Simulation summary

Task: estimate the HSE06 at r2SCAN's lattice result for a defect pair of a hydrogen interstitial and lanthanum-site zirconium in hexagonal lanthanum(III) oxide (P-3m1) (charge state +2, C1 symmetry) (remark: the structure may be metastable in r2SCAN; further local modes may be missing).
Answer: d(H–O) at the defect 0.984 angstrom and H···O distance from the defect H atom to the nearest acceptor it points toward 1.673 angstrom

Task: estimate the r²SCAN result for a vacancy of Sc next to interstitial H in cubic Sc2O3 (Ia-3) (charge 0, C1 symmetry).
Answer: d(H–O) at the defect 0.981 angstrom, H···O distance from the defect H atom to the nearest acceptor it points toward 1.977 angstrom, O–O bond length at the defect 1.504 angstrom and total spin moment m_spin 0 μ_B

Task: estimate the r²SCAN result for Mg on Ti's site next to interstitial H in tetragonal SrTiO3 (I4/mcm) (charge -1, Cs symmetry) (remark: the perfect host has unstable modes in r2SCAN).
Answer: d(H–O) at the defect 0.973 angstrom, H···O distance from the defect H atom to the nearest acceptor it points toward 1.848 angstrom, interatomic distance d_Mg–O from the defect Mg, averaged over 4 adjacent O atoms 2.001 angstrom and total spin moment m_spin 0 μ_B